First-principles data

According to r²SCAN, TiCuIn (P63/mmc) has a Ti 3d orbital occupancy per atom of 2.9, a normalized first moment of the occupied Ti 3d projected density of states about E_F of -1.57 eV, a Cu 3d orbital occupancy per atom of 9.7, a normalized first moment of the occupied Cu 3d projected density of states about E_F of -3.41 eV, an In 5s orbital occupancy per atom of 1.3 and a normalized first moment of the occupied In 5s projected density of states about E_F of -6.32 eV.
At the r²SCAN level, Ag8InGa4 (No. 12) shows an unscreened Drude ħω_p of 6.29 eV, a minimum unscreened ħω_p over polarizations of 5.67 eV, a first (lowest) plasmon energy of 9.80 eV, a localised surface plasmon Q factor (−ε_1/ε_2) for 633 nm light of 1.3, a solar-weighted absorptance of an optically thick sample of 19 % and a fraction of daylight transmitted by a 10-nm-thick film of 23 %.